We ran HSEsol on InN₂Sc (R-3m) (at p = 4 GPa) and found that its calculated E_g is 3.07 eV.

When Si4C (Imma) is calculated with GGA-PBEsol, the N(E) within ~0.2 eV of E_F is 0.137 states/eV per atom.

When KCuAs (P63/mmc) is calculated with LDA, the E_f is -0.16 eV/atom.

When C₂NbTa (P-6m2) (-0.8% biaxial strain parallel to (0001)) is calculated with GGA-PBE (remark: without LO-TO splitting), the maximum zone-center phonon frequency (no LO-TO splitting) is 665 cm^-1.

When Si₂Y (P6/mmm) (+1% biaxial strain parallel to (0001)) is calculated with PET-OMAD-S (machine-learned potential), the ΔE vs. the undeformed cell is 2.143 meV per atom and the average of the two in-plane principal stresses (tension taken as positive) is 1.784 GPa.

When Ba₃GeSe₄ (Pm-3m) is calculated with GGA-PBEsol, the atomic volume is 32.9 Å³/atom.

When a sheet of Hf2Pt2Se3S5 (+0.75% biaxial strain in its plane) is calculated with AM05, the electron affinity (EA) is 4.69 eV.

When MoN₂W (P3m1) (-1.5% biaxial strain parallel to (0001)) is calculated with GGA-PBE, the atomic volume is 10.0 Å³/atom.

We ran GGA-PBE on MnN₂Si (Pna2₁) and found that its largest Mn–ligand distance in the first coordination shell is 2.112 angstrom.

When Hf₃O₈Zr (Pmm2) is calculated with r²SCAN (remark: doubtful: the result may have an error that comes from the set-up or the analysis), the average electron effective mass is 1.09 m0.

When Ag₃Li₄NaS₄ (P-43m) is calculated with LDA, the calculated minimum direct band gap is 1.119 eV.

When 6H-SiC (P63mc) (started as P63mc (form 2)) is calculated with SevenNet-0 (machine-learned potential), the energy relative to the P63mc (form 1) phase is 0.56 meV per atom.